Simulation summary

When tetragonal lutetium iron antimonide Lu3FeSb (P4/mmm, No. 123) (fixed La3FeSb cell) is calculated with PBEsol (remark: doubtful), the frequency of the lowest Γ-point optical mode (negative values denote imaginary frequencies) is 23.46 1/cm.